According to HISS, a ullmannite-type IrSbS(001) slab (film thickness 15.1 Å) has a computed minimum direct energy gap of 1.432 eV.

At the DFT-PBEsol level, Zr6Se3S in Amm2 shows a computed band gap of 0.0 eV.

At the SG4 level, a neutral W vacancy in TaWMoP3 in R3 (supercell size: 24 atoms) shows a density of electronic states g(E) within roughly 0.4 eV on either side of the Fermi level of 0.357 states/eV per atom.

At the DFT (r2SCAN) level, Eu2MgZnAl6 in C222 shows a density of electronic states g(E) within roughly 0.4 eV on either side of the Fermi level of 1.160 states/eV per atom, a degree of spin polarisation around EF of 78.17 %, a VRH shear modulus G of 41.59 GPa, a Young's modulus (Voigt–Reuss–Hill average) of 100.7 GPa, a highest Γ-point phonon frequency of the simulation cell of 388.5 cm^-1 and a largest local magnetic moment (spin contribution) of 6.897 Bohr magnetons.

At the HISS level, a Co3Cu(11-20) slab in R-3m (film thickness 3.7 Å) (remark: doubtful: it includes the strain energy of another functional's geometry) shows a surface energy per unit area of 1.6 J m⁻².

At the DFT (r2SCAN) level, tantalum(III) nitride in P-62m shows a density of electronic states g(E) within roughly 0.4 eV on either side of the Fermi level of 0.089 states/eV per atom.

At the r2SCAN+SOC level, a neutral Pd vacancy (site 3 of 7) in Pd14CuBi in Amm2 (32-atom cell, from the pure elements) shows a formation enthalpy of 1.0 eV.

At the DFT (r2SCAN) level, the (10-10) surface of BaPdO3 in P63mc (19.6 Å film) shows an IP of 4.0 eV.

According to r2SCAN+rVV10, vanadium substituting for S in KCrS2O8 in P-3 (1 of 6 replaced) has a total magnetization of the cell of 8 Bohr magnetons and a largest local magnetic moment (spin contribution) of 2.251 Bohr magnetons.

According to DFT-PBEsol, InNiBi in F-43m has a cell volume per atom of 21 A^3/atom.

According to optB88-vdW, LaZnRhGe2 in I-4m2 (remark: doubtful: it includes the strain energy of another functional's geometry) has a formation energy from the elements of -0.6 eV/atom.

At the r2SCAN+SOC level, a V5Pd(010) slab in C2/m (film thickness 9.1 Å) shows an electron work function of 3.7 eV.

According to HSE12s, P substituting for S (site 2 of 4) in ZrMo3S8 in Imm2 (1 of 16 replaced) has a density of electronic states g(E) within roughly 0.4 eV on either side of the Fermi level of 0.236 states/eV per atom.

According to DFT-PBEsol, Fe6CoPt2Ni in P4mm has a computed band gap of 0.0 eV.

According to DFT (r2SCAN), a Mg4CuO5(110) slab in I4/mmm (film thickness 4.2 Å) has a net spin moment of 0.1 μB/atom.

According to DFT (r2SCAN), Y substituting for La (site 2 of 2) in La6RuIr2Rh in R3 (1 of 18 replaced) has a density of electronic states g(E) within roughly 0.4 eV on either side of the Fermi level of 0.537 states/eV per atom.

According to DFT (LDA), Pb substituting for Bi (next to 3 S and 3 Te) in Bi3Sb3S4Te5 in P1 (1 of 6 replaced) (remark: doubtful: it includes the strain energy of another functional's geometry) has a substitution energy of 0.1 eV.

At the hybrid DFT (HSE06) level, a neutral C-on-N antisite (site 3 of 4) in Hf2Zr5C3N4 in Cm (42-atom cell) shows a density of electronic states g(E) within roughly 0.4 eV on either side of the Fermi level of 0.186 states/eV per atom.

According to MACE-MPA-0 (machine-learned potential), Ge substituting for Zn in indium gallium zinc oxide in R3m (1 of 4 replaced) has a substitution energy of 1.6 eV.

At the hybrid DFT (HSE06) level, Ti substituting for Nb (site 2 of 4) in VNb4O12 in P1 (1 in 8) shows a lattice parameter a of 5.024 angstrom, a lattice parameter b of 5.495 angstrom, a lattice constant c of 7.679 angstrom, a ⟨dNN⟩ (dopant site, 6-fold coordination) of 1.991 angstrom and an atomic volume change ΔΩ/Ω0 of -1.763 %.

At the r2SCAN+D3(BJ) level, the (100) surface of In2Ga2BAs5 in I-4m2 (5.9 Å film) (remark: doubtful) shows an electron work function of 4.8 eV.

According to DFT (r2SCAN), Nb substituting for Zr in YZrMo4 in F-43m (1 of 4 replaced) has a density of electronic states g(E) within roughly 0.4 eV on either side of the Fermi level of 0.784 states/eV per atom.

At the hybrid DFT (HSE06) level, a (100) film of SrMg2Ag4 (about 11 Å thick (on the ordered crystal's own axes), with Pd for the outermost Ag) (remark: doubtful) shows a density of electronic states g(E) within roughly 0.2 eV on either side of the Fermi level of 0.307 states/eV per atom.

At the DFT (r2SCAN) level, Ni substituting for Co in ScCo2ZnGe2 in P-3m1 (1 in 12) shows a substitution energy of -0.4 eV.